First-principles data

LAK ΔSCF on r²SCAN geometries predicts that an O atom (of a hydroxyl; neighbours Zn at 1.99 Å (which has 4 O), In at 2.15 Å (6 O); H at 0.986 Å; 0.99 Å from the defect) at interstitial H (charge +1; as a hydroxyl; nearest metals Zn at 2.3 Å, Zn at 2.5 Å, In at 2.7 Å, Ga at 2.9 Å and Ga at 3.0 Å) in In-Ga-Zn oxide (amorphous, 2:2:1 metal atomic ratio) (remark: a learned potential made the glass; includes a lasting rearrangement of the glass; without the cell's charged background, about 0.2 eV higher per unit of positive charge) has a core-level O 1s binding-energy shift (relative to its element's mean in the defect-free film) of 0.84 eV.
ωB97M-V//ωB97X-D3(BJ) gives the gas-phase dissociation CHFCl2⁻ (in loosely held pieces) → CHFCl + Cl⁻ (remark: not checked against measurements) a dissociation energy at 0 K of 0.57 eV.
r²SCAN-D4//ωB97X-D3(BJ) gives dissociative electron capture by gaseous InF₂(NH₂) to form the InF₂⁻ anion and neutral NH₂ (remark: not checked against measurements) a thermochemical threshold energy at 0 K of -0.39 eV.
LDA on r²SCAN+rVV10 geometries predicts that V_O at the 180° (100) domain wall in orthorhombic Pca2_1 Hf₀.₅Zr₀.₅O₂ (wall retaining the tetragonal pattern and polar-layer alignment, layer-by-layer cation order along [001], q = 0, defect at reduced coordinates (0.25, 0.75, 0.25) of the nonpolar parent structure, 3-fold oxygen site, 51 Å² of wall per defect) (remark: not checked against measurements; the wall slides freely from some places; the fixed cell favours places midway through a step) has a binding energy to the wall (positive if they attract) of 0.081 eV.